First-principles data

* ZrTeS4 (space group P2/m), sheet, 3 layers: HSE06+D3 cleaving energy 0.25 J/m²
* HgTeCl (space group P-1), sheet, 3 layers: r²SCAN+D3(BJ)+SOC cleaving energy 0.40 J/m²
* ScInS3 (space group P21/m), freestanding sheet, 2 layers thick: rVV10 cleaving energy 0.34 J/m²
* vanadium oxydifluoride (space group Imm2), freestanding sheet, 3 layers thick: r²SCAN+D3(BJ) cleaving energy 0.31 J/m²
* uranyl fluoride (space group R-3m), freestanding sheet, 1L: r²SCAN+D3(BJ) cleaving energy 0.19 J/m²
* ytterbium oxybromide (space group P4/nmm), freestanding sheet, 1L: vdW-DF2 cleaving energy 0.23 J/m²
* Hf2SnSe6 (space group P-31m), sheet, 3 layers: HSE06+D3 cleaving energy 0.24 J/m²
* h-boron nitride, freestanding sheet, 1L: LDA cleaving energy 0.16 J/m²
* Hf4VS8Se2 (space group Cm), freestanding sheet, 2 layers thick: r²SCAN+D3(BJ) cleaving energy 0.36 J/m²
* Mg2BrI3 (space group Pm), freestanding sheet, 3 layers thick: rVV10 cleaving energy 0.26 J/m²
* PtSSe (space group P-3m1), freestanding sheet, 3 layers thick: optB88-vdW cleaving energy 0.50 J/m²
* SnTiNb2S8 (space group C2), freestanding sheet, 1L: BEEF-vdW cleaving energy 0.24 J/m²
* HfSn2S4Se2 (space group C2/m), freestanding sheet, 1L: rVV10 cleaving energy 0.35 J/m²
* MgMoO4 (space group C2/c), sheet, 1 layer: HSE06+D3 cleaving energy 0.32 J/m²
* Ge2ZrF8 (space group C2/m), freestanding sheet, 2 layers thick: r²SCAN+rVV10 cleaving energy 0.24 J/m²
* GeSbTe3 (space group R-3), freestanding sheet, 2 layers thick: r²SCAN+D3(BJ) cleaving energy 0.31 J/m²
* LiScI4 (space group C2/m), sheet, 4 layers: r²SCAN+D3(BJ) cleaving energy 0.21 J/m²
* Cu2TeBr6 (space group R-3), freestanding sheet, 1L: HSE06+D3 cleaving energy 0.17 J/m²
* ZrSnSe4 (space group P2/c), freestanding sheet, 2 layers thick: HSE06+D3 cleaving energy 0.23 J/m²
* kermesite (antimony oxysulfide) (space group P-1), freestanding sheet, 1L: rev-vdW-DF2 cleaving energy 0.41 J/m²
* Ti2SiAsTe2 (space group P-4m2), freestanding sheet, 2 layers thick: r²SCAN+D3(BJ) (remark: doubtful) cleaving energy 0.50 J/m²
* vanadium oxydibromide (space group Immm), freestanding sheet, 2 layers thick: r²SCAN+rVV10 cleaving energy 0.28 J/m²
* TaWS4 (space group Pmmn), freestanding sheet, 3 layers thick: r²SCAN+D3(BJ)+SOC cleaving energy 0.50 J/m²
* Bi2O2ClBr (space group P4mm), freestanding sheet, 1L: r²SCAN+rVV10 cleaving energy 0.36 J/m²
* silicon monotelluride (space group Cmc21), freestanding sheet, 2 layers thick: r²SCAN+D4 cleaving energy 0.25 J/m²
* ScPoBr (space group Pmmn), freestanding sheet, 2 layers thick: r²SCAN+D3(BJ)-ATM cleaving energy 0.20 J/m²
* MoSTe (space group Pmmn), freestanding sheet, 2 layers thick: rVV10 cleaving energy 0.45 J/m²
* Sn4PtS8Se2 (space group Cm), freestanding sheet, 1L: r²SCAN+D3(BJ) cleaving energy 0.29 J/m²
* TaPdTe2 (space group P21/c), freestanding sheet, 1L: rVV10 cleaving energy 0.49 J/m²
* Re2SSe3 (space group P-1), sheet, 1 layer: PET-MAD-S 1.6+D3(BJ) (machine-learned potential) cleaving energy 0.39 J/m²
* HfTaSSe3 (space group Pm), freestanding sheet, 1L: r²SCAN+D3(BJ) cleaving energy 0.39 J/m²
* Mo2S2SeTe (space group Pm), sheet, 1 layer: r²SCAN+D3(BJ) cleaving energy 0.44 J/m²